Calculated properties

When H_i[0] in platinum (27-atom supercell) is calculated with DFT (PBEsol) (remark: doubtful: the result may have an error that comes from the set-up or the analysis), the DOS near EF (about ±0.4 eV) is 1.414 states/eV per atom.

We ran r2SCAN meta-GGA on thorium monosilicide (P6_3/mmc, hexagonal) and found that its unit cell dimension a is 5.091 Å and its unit-cell edge length c is 6.035 Å.